With r²SCAN+U, we obtain for Mn<sub>2</sub>Ca<sub>4</sub>O<sub>7</sub> (space group Cmce, No. 64) a magnetic moment of 0.00 μB per atom. Calculations on CrMnFe (space group I4mm) with r2SCAN meta-GGA yield a formation energy of 0.10 eV per atom. With r2SCAN meta-GGA, we obtain for BiTiNbO6 (space group P1) a bulk modulus of 118 GPa. Calculations on Cr<sub>3</sub>Ca<sub>5</sub>O<sub>13</sub> (space group P1, No. 1) with r²SCAN+U yield an electron density of states mass of 11 m_e, an effective density of conduction states at 300 K of 8.6e+20 per cm³, a distance to the next conduction band of its spin of 0.00 eV, a distance to the conduction bottom of the other spin of 0.09 eV, a hole mass of 25 m_e and a hole density of states mass of 12 m_e.